Calculated properties

compound; method; remark; energy of the configuration with broken surface bonds relative to the lowest-energy intact one [eV]
a 2-atom Mo cluster on Si(111), with one CH3 on each top Si atom; r²SCAN+rVV10; "this method missed its lab check; reactions weren't searched for, so a lower one may exist"; -2.57
2-atom Co cluster on α-cristobalite SiO₂(101) at 4.9 Cl nm⁻²; r²SCAN+rVV10; "this method missed its lab check; reactions weren't searched for, so a lower one may exist"; -2.16